First-principles data

| compound | system | method | minimum principal value of the onsite force-constant tensor Φii of the sulfur atom [eV/Å²] | intermediate principal on-site spring constant k_mid of sulfur [eV/Å²] | maximum principal value of the onsite force-constant tensor Φii of the sulfur atom [eV/Å²] |
|---|---|---|---|---|---|
| cassiterite (SnO2) | S dopant on an O site (S_O), zero net charge | PBEsol | 5.0 | 15.9 | 28.0 |